Calculated properties

decomposition CH3C(C)NC(CH2)NC(CH2)CH2* → CH3C(C)NCCH2* + CH2C(CH2)N* on CuAl(001) in its η2 phase (Al/Cu-terminated, axes b < c < a); harmonic transition-state theory on r²SCAN+rVV10//rev-vdW-DF2 (remark: the same calculation in rev-vdW-DF2 missed its lab check on barriers); log₁₀ of the forward rate constant kf (s⁻¹) at 200 °C 0.2; log₁₀ of the forward rate constant kf (s⁻¹) at 300 °C 2.6; log₁₀ of the forward rate constant kf (s⁻¹) at 400 °C 4.3; common logarithm of the rate constant of the back reaction in s⁻¹ per site, at 300 °C and unit coverages -2.7
zinc-blende Si0.5Ge0.5, B_Si–O_i pair, an ordered alloy, charge -1, C1 but nearly Cs symmetry, local vibrational mode: the 6th highest of 6, mostly of atoms other than the defect's O and B; r2SCAN (remark: the structure may be metastable in r2SCAN); kinetic energy fraction of the mode localized on a Si neighbor at 1.60 Å from the defect O 0.60; fractional contribution to the mode kinetic energy from a Ge atom in the neighbourhood of the defect 0.10
gas-phase reaction W(OH)Br4 + H2O → W(OH)2Br3 + HBr; ωB97M-V//ωB97X-D3(BJ) (remark: this method missed its lab check on activation energies; strong spin-orbit coupling is left out); enthalpy of activation at 298 K (doublet pathway, from separated reactants) -0.2 kJ/mol
the reaction SiH4* + Cl* → SiH3* + HCl* on Rh(211) precovered with 5.6 Cl per nm², 1.07 nm² cell; r²SCAN+rVV10//rev-vdW-DF2 (remark: the same calculation in rev-vdW-DF2 missed its lab check on clean surfaces' barriers; an adsorbed state may be short-lived; only an estimate, as no saddle converged; the slab's lower magnetic state isn't used); reverse activation barrier from the separately adsorbed products 2.44 eV